First-principles data

MACE-MPA-0 (machine-learned potential) predicts that In3Pd2PtY3 in P-62m, no. 189 has a C44 of 52.85 GPa, a Poisson's ratio (Voigt–Reuss–Hill average) of 0.323, a polycrystalline P-wave velocity of 4.031 km s⁻¹, an isotropic aggregate V_S of 2.063 km s⁻¹ and a Debye characteristic temperature from elastic data of 244.1 K.
MACE-MPA-0 (machine-learned potential) predicts that CaMg3Sr2 in P4/mmm, no. 123 has a C44 of 20.65 GPa, a Poisson's ratio (Voigt–Reuss–Hill average) of 0.228, a polycrystalline P-wave velocity of 4.137 km s⁻¹, an isotropic aggregate V_S of 2.455 km s⁻¹ and a Debye characteristic temperature from elastic data of 248.1 K.
PET-OMAD-S (machine-learned potential) gives Al6CuLa2Si4 in R-3m, no. 166 a C44 of 46.64 GPa, a Poisson's ratio (Voigt–Reuss–Hill average) of 0.280, a polycrystalline P-wave velocity of 5.683 km s⁻¹, an isotropic aggregate V_S of 3.141 km s⁻¹ and a Debye characteristic temperature from elastic data of 385.1 K.
SevenNet-l3i5 (machine-learned potential) predicts that Cd4HgSeTe4 in I-4 has a C44 of 17.74 GPa and a Poisson's ratio (Voigt–Reuss–Hill average) of 0.346.
SevenNet-0 (machine-learned potential) predicts that Fe5Ga2Si in I4/mmm, no. 139 has a C44 of 94.15 GPa and a Poisson's ratio (Voigt–Reuss–Hill average) of 0.358.
MACE-MPA-0 (machine-learned potential) predicts that Rb5AuO2Te in P4/mmm has a C44 of 6.92 GPa, a max. Γ phonon freq. (computed cell) of 513.6 cm^-1, a Poisson's ratio (Voigt–Reuss–Hill average) of 0.293, a polycrystalline P-wave velocity of 2.868 km s⁻¹, an isotropic aggregate V_S of 1.551 km s⁻¹ and a Debye characteristic temperature from elastic data of 158.4 K.
SevenNet-l3i5 (machine-learned potential) gives CoMoNb2 in P4/mmm, no. 123 a C44 of 24.28 GPa, a Poisson's ratio (Voigt–Reuss–Hill average) of 0.444, a polycrystalline P-wave velocity of 5.184 km s⁻¹, an isotropic aggregate V_S of 1.649 km s⁻¹ and a Debye characteristic temperature from elastic data of 221.6 K.
r²SCAN gives BaIn3Mn in Pm-3m, no. 221 a C44 of 13.50 GPa, a highest spin magnetic moment among all atomic sites of 2.736 μ_B, a Poisson's ratio (Voigt–Reuss–Hill average) of 0.260, a polycrystalline P-wave velocity of 3.490 km s⁻¹, an isotropic aggregate V_S of 1.989 km s⁻¹ and a Debye characteristic temperature from elastic data of 217.0 K.
GGA-PBEsol gives Cd2OS in I-42d, no. 122 a C44 of 28.20 GPa, a Poisson's ratio (Voigt–Reuss–Hill average) of 0.405, a polycrystalline P-wave velocity of 4.257 km s⁻¹, an isotropic aggregate V_S of 1.702 km s⁻¹ and a Debye characteristic temperature from elastic data of 211.2 K.
PET-OMAD-S+D3(BJ) (machine-learned potential) gives AgAlGaLiS4 in I-4, no. 82 a C44 of 27.76 GPa, a max. Γ phonon freq. (computed cell) of 448.9 cm^-1, a formation energy referenced to the I-4 phases of LiAgAl2S4 and LiAgGa2S4 of 2.667 meV atom⁻¹, a Poisson's ratio (Voigt–Reuss–Hill average) of 0.351, a polycrystalline P-wave velocity of 4.943 km s⁻¹ and an isotropic aggregate V_S of 2.369 km s⁻¹.
EAM (force field) predicts that CoFe4Ni15 in P4/mmm, no. 123 has a C44 of 117.7 GPa and a Poisson's ratio (Voigt–Reuss–Hill average) of 0.308.
Stillinger-Weber (force field) predicts that CdSeTe2Zn2 in I-4m2, no. 119 has a C44 of 30.94 GPa, a Poisson's ratio (Voigt–Reuss–Hill average) of 0.313, a polycrystalline P-wave velocity of 3.928 km s⁻¹, an isotropic aggregate V_S of 2.048 km s⁻¹ and a Debye characteristic temperature from elastic data of 224.4 K.
PET-OMat-S (machine-learned potential) gives W2Zr in P63/mmc, no. 194 a C44 of 60.18 GPa, a Poisson's ratio (Voigt–Reuss–Hill average) of 0.336, a polycrystalline P-wave velocity of 4.671 km s⁻¹, an isotropic aggregate V_S of 2.324 km s⁻¹ and a Debye characteristic temperature from elastic data of 292.2 K.
HSE03 predicts that CsCuF3 in I4/mcm, no. 140 has a C44 of 19.24 GPa, a Poisson's ratio (Voigt–Reuss–Hill average) of 0.254, a polycrystalline P-wave velocity of 3.242 km s⁻¹, an isotropic aggregate V_S of 1.862 km s⁻¹ and a Debye characteristic temperature from elastic data of 237.5 K.
SevenNet-0 (machine-learned potential) predicts that CSY2 in P63/mmc, no. 194 has a C44 of 58.35 GPa, a Poisson's ratio (Voigt–Reuss–Hill average) of 0.269, a polycrystalline P-wave velocity of 6.122 km s⁻¹, an isotropic aggregate V_S of 3.440 km s⁻¹ and a Debye characteristic temperature from elastic data of 425.4 K.
MACE-MPA-0 (machine-learned potential) gives ytterbium arsenate in I41/amd, no. 141 a C44 of 27.08 GPa, a Poisson's ratio (Voigt–Reuss–Hill average) of 0.400, a polycrystalline P-wave velocity of 4.303 km s⁻¹, an isotropic aggregate V_S of 1.759 km s⁻¹ and a Debye characteristic temperature from elastic data of 244.8 K.